DFT results

crystal & space group & theory & result \\
\hline
Ba3Pd2Zn9 & Immm & r²SCAN & states at the Fermi level 0.41 per eV per atom \\
orthorhombic SrZn$_{4}$ & Cmcm, orthorhombic & r²SCAN & interband ε2 (3 eV) 5.6; interband ε2 (5 eV) 4.0 \\
perovskite LaO3Pd & - & r²SCAN & bulk modulus 174 GPa \\
Mg2NiRh5B2 & P4/mbm & r²SCAN & resistivity times mean free path along worst axis 31.6 ×10⁻¹⁶ Ω m²; spin polarisation of current 13 % \\
orthorhombic CuCrRhSe$_{4}$ & Imma, orthorhombic & r²SCAN & electrons per atom (filled shells, Se 4p) 4.5; band centre from the Fermi level (filled shells, Se 4p) -3.37 eV \\
orthorhombic CaIr$_{2}$In$_{3}$ & Cmcm, orthorhombic & r²SCAN & nearest neighbours (Ir–In) 2.70 Å; nearest neighbours (Ca–Ir) 3.13 Å \\
monoclinic La$_{2}$Cu$_{2}$O$_{5}$ & C2/m, monoclinic & r2SCAN+U & energy above hull 33 meV/atom; density 6.35 g/cm³ \\
TlGdMnS3 & Cmcm & r2SCAN+rVV10 & hole mass (along b) 1.3 m_e; hole mass (along a) 1.5 m_e; hole mass (along c) 2.0 m_e \\
tetragonal Sr$_{2}$Cu$_{4}$Ge$_{3}$Si & P$\bar{4}$m2, tetragonal & r²SCAN & electrons per atom (filled shells, Si 3p) 3.2; band centre from the Fermi level (filled shells, Si 3p) -3.10 eV \\
cubic Gd$_{3}$AlC & Pm$\bar{3}$m, cubic & r²SCAN & wavelength (dip in reflectance) 420 nm; reflectance (dip in reflectance) 41 % \\
monoclinic Ho$_{2}$CrO$_{6}$ & C2/c, monoclinic & r²SCAN & energy of formation -3.0 eV per atom \\
cubic PdGa$_{2}$ & Fm$\bar{3}$m, cubic & r²SCAN & states at the Fermi level 0.35 per eV per atom \\
CaHg4F10 & I4/m & r²SCAN & field gradient Vzz (Ca) 0.00 ×10²¹ V/m² \\
tetragonal VRuRh$_{6}$ & P4/mmm, tetragonal & r²SCAN & interband ε2 (3 eV) 19; interband ε2 (5 eV) 4.8 \\
hexagonal NbNiCu & P$\bar{6}$m2, hexagonal & r²SCAN & nearest neighbours (Ni–Cu) 2.41 Å; nearest neighbours (Nb–Nb) 2.61 Å \\
rhombohedral Li$_{7}$Ba$_{2}$ & R$\bar{3}$m, rhombohedral & r²SCAN & plasma frequency 2.33 eV; rms Fermi velocity 3.25 ×10⁵ m/s; resistivity times mean free path 32.2 ×10⁻¹⁶ Ω m²; lowest plasma frequency 2.20 eV; highest plasma frequency 2.57 eV; resistivity times mean free path along best axis 26.3 ×10⁻¹⁶ Ω m² \\